DFT results

| compound | symmetry | theory | result |
|---|---|---|---|
| W$_2$Na$_2$O$_7$ | Cmc2$_1$, no. 36 | DFT-HSE06 | computed minimum direct band gap 3.85 eV; computed band gap with SOC 3.53 eV; computed minimum vertical band gap in the presence of SOC 3.80 eV |
| BaS$_2$H$_2$ | Pnma, no. 62 | DFT-r2SCAN | hole effective mass along [010] 2.5 m_0; c-axis hole mass m$_h$,c 3.8 m_0; hole effective mass along the a axis 4.2 m_0 |